PBEsol run on AlCo2Ag in P4/mmm finished: C12 = 139.6 GPa, C13 = 152.5 GPa, C33 = 199.8 GPa, C44 = 121.2 GPa, maximum site-projected spin moment = 1.107 μ_B, VRH Poisson's ratio = 0.327